{"formula": "Sr2Pt4Ga3Sn", "sg": "P-4m2", "xc": "DFT-r2SCAN", "mean density of states in a window of roughly ±0.4 eV centred on E_F [states/eV per atom]": 0.440}
{"formula": "Be2Nb3", "sg": "P4/mbm", "case": "Mn on the Nb site (12-fold site), 1 in 18", "xc": "HSE12", "mean density of states in a window of roughly ±0.4 eV centred on E_F [states/eV per atom]": 0.580}
{"formula": "Sr6Mg2N", "sg": "Fm-3m", "xc": "r²SCAN+SOC", "mean density of states in a window of roughly ±0.4 eV centred on E_F [states/eV per atom]": 0.896}
{"formula": "LaScZn2", "sg": "P4/mmm", "xc": "DFT-r2SCAN", "mean density of states in a window of roughly ±0.4 eV centred on E_F [states/eV per atom]": 0.859}
{"formula": "Pd4CuIn", "sg": "C2/m", "xc": "DFT-PBEsol", "mean density of states in a window of roughly ±0.4 eV centred on E_F [states/eV per atom]": 0.593}
{"formula": "PuCu2Si2", "sg": "I4/mmm", "xc": "DFT-PBEsol", "remark": "not the ground state", "mean density of states in a window of roughly ±0.4 eV centred on E_F [states/eV per atom]": 1.391, "spin polarisation in the vicinity of the Fermi level [%]": 80.39, "max. atomic spin moment m_s [Bohr magnetons]": 4.750}
{"formula": "A15 V3Au", "case": "Fe on the Au site, 1 in 8", "xc": "v2-sregTM", "mean density of states in a window of roughly ±0.4 eV centred on E_F [states/eV per atom]": 1.319}
{"formula": "HfTaS2Te2", "sg": "P3m1", "xc": "rVV10", "mean density of states in a window of roughly ±0.4 eV centred on E_F [states/eV per atom]": 0.475}
{"formula": "Au3SnBi2", "sg": "Fmmm", "xc": "DFT-r2SCAN", "mean density of states in a window of roughly ±0.4 eV centred on E_F [states/eV per atom]": 0.430, "G_VRH [GPa]": 16.16, "Young's modulus (Voigt–Reuss–Hill average) [GPa]": 45.31, "Poisson's ratio (Hill)": 0.402, "polycrystalline longitudinal sound velocity [km s⁻¹]": 2.797, "polycrystalline transverse sound velocity [km s⁻¹]": 1.133}
{"formula": "CaMn4Al8", "sg": "I4/mmm", "case": "neutral antisite Al on the Mn sublattice, 26-atom cell", "xc": "HISS", "remark": "not the ground state; doubtful", "mean density of states in a window of roughly ±0.4 eV centred on E_F [states/eV per atom]": 0.288}
{"formula": "Ti5TaIn4", "sg": "P4/mmm", "case": "neutral Ta vacancy defect, 40-atom cell", "xc": "r²SCAN+SOC", "mean density of states in a window of roughly ±0.4 eV centred on E_F [states/eV per atom]": 0.863}
{"formula": "Ca4MgIn3", "sg": "R-3m", "case": "Ge on the In site (14-fold site), 1 in 12", "xc": "DFT-HSE06", "mean density of states in a window of roughly ±0.4 eV centred on E_F [states/eV per atom]": 0.368}
{"formula": "CaCo3B2", "sg": "P6/mmm", "xc": "DFT-r2SCAN", "mean density of states in a window of roughly ±0.4 eV centred on E_F [states/eV per atom]": 0.374}
{"formula": "BaCd", "sg": "Pmma", "xc": "DFT-r2SCAN", "mean density of states in a window of roughly ±0.4 eV centred on E_F [states/eV per atom]": 0.826, "G_VRH [GPa]": 13.53, "Young's modulus (Voigt–Reuss–Hill average) [GPa]": 33.74, "Poisson's ratio (Hill)": 0.247, "polycrystalline longitudinal sound velocity [km s⁻¹]": 2.715, "polycrystalline transverse sound velocity [km s⁻¹]": 1.575}
{"formula": "CuIn2S2Se2", "sg": "C2", "case": "As substituting for Se, 1 in 10", "xc": "DFT-PBEsol", "mean density of states in a window of roughly ±0.4 eV centred on E_F [states/eV per atom]": 0.509}
{"formula": "Ca3Cu2O4Br2", "sg": "I4/mmm", "case": "neutral Ca self-interstitial, 33-atom cell", "xc": "rVV10", "mean density of states in a window of roughly ±0.4 eV centred on E_F [states/eV per atom]": 0.131}